Simulation summary

uncovered TiN(100) compared with amorphous SiO2 having an OH density of 4.1 nm⁻², initial uptake of tricarbonyl(trimethylenemethane)ruthenium after the inhibitor methanethiol (100 Pa; a layer with a one-molecule gap in each cell wherever it stays), p_precursor = 10 Pa by transition-state theory on r2SCAN+rVV10 (no better than guessing on published processes) (remark: this method missed its lab check on sticking probabilities; first steps on ideal surfaces, not a film's selectivity; one patch of a glass that a learned potential made; the limits are for a further step that takes 1 s or no time; the reference surface relaxed to a lower form; the slab has a lower form; this approach missed its lab check on selectivity; uptake on TiN(100) is rough) => lower limit of log10 of the uptake rate on TiN(100) over that on SiO2 at 250 °C -13.7, lower limit of log10 of the uptake rate on TiN(100) over that on SiO2 at 350 °C -11.6, upper-bound log10 uptake-rate ratio TiN(100)/SiO2 at 250 °C -12.2, upper-bound log10 uptake-rate ratio TiN(100)/SiO2 at 350 °C -8.4